LDA gives a neutral Mo vacancy in ZrV4Mo in F-43m (24-atom cell, from the pure elements) (remark: doubtful: it includes the strain energy of another functional's geometry) an energy of formation of 4.69 eV.

PBEsol gives the neutral Fe vacancy (site 2 of 3) in Fe₃Co in #139 (32-atom cell, Fe-rich) an energy of formation of 2.41 eV.

MS2 predicts that neutral interstitial H in RuRh₂ in #164 (27-atom cell, Ru-rich) (remark: doubtful: it includes the strain energy of another functional's geometry) has an energy of formation of 0.23 eV.

PET-OMAD-S (machine-learned potential) gives a neutral Cd vacancy in Pb2CdS3 in Immm (30-atom cell, from the pure elements) an energy of formation of 1.81 eV.

PET-OMAD-S (machine-learned potential) predicts that a neutral Pt vacancy in Pt2CuZn in R-3m (36-atom cell, from the pure elements) has an energy of formation of 1.74 eV.

PBEsol gives the neutral C vacancy (site 1 of 3) in Ge₂SiC in #6 (24-atom cell, from the pure elements) an energy of formation of -0.35 eV.

r²SCAN gives the neutral Si vacancy (5-fold site) in BaPtSi₃ in #107 (25-atom cell, from the pure elements) an energy of formation of 0.92 eV.

r2SCAN+D3(BJ) predicts that a neutral H interstitial in KMo6S8 in R-3 (30-atom cell, from the pure elements) has an energy of formation of -0.08 eV.

LDA predicts that the neutral O vacancy (site 2 of 2) in SrCaMo₂O₈ in #119 (36-atom cell, from the pure elements) (remark: doubtful: it includes the strain energy of another functional's geometry) has an energy of formation of 5.56 eV.

BEEF-vdW gives the neutral Te vacancy (next to 3 Cd and 1 Mg) in MgCd₃SeTe₃ in #38 (32-atom cell, from the pure elements) (remark: doubtful: it includes the strain energy of another functional's geometry) an energy of formation of 2.25 eV.

r²SCAN predicts that the neutral In vacancy (site 3 of 4) in In₄Ga₃P₂As₅ in #160 (42-atom cell, from the pure elements) (remark: doubtful) has an energy of formation of 3.25 eV.

PBEsol gives neutral interstitial Li in Pb₂ZrTiO₆ in #99 (30-atom cell, from the pure elements) an energy of formation of -0.22 eV.

r²SCAN predicts that neutral Hg on the Se site (next to 3 Hg and 1 Zn) in CdHg₆ZnSe₈ in #111 (32-atom cell, from the pure elements) has an energy of formation of 1.75 eV.

HSE06+D3(BJ) gives the neutral S vacancy (site 7 of 7) in TaW₃S₇Te in #156 (36-atom cell, from the pure elements) (remark: doubtful: it includes the strain energy of another functional's geometry) an energy of formation of 3.32 eV.

AM05 predicts that a neutral Zn vacancy (next to 3 Se and 1 Te) in HgZnSeTe in P3m1 (32-atom cell, from the pure elements) (remark: doubtful: it includes the strain energy of another functional's geometry) has an energy of formation of 2.06 eV.

rVV10 gives the neutral vanadium vacancy (7-fold site) in V₂Se₃ in #12 (30-atom cell, V-rich) an energy of formation of 2.29 eV.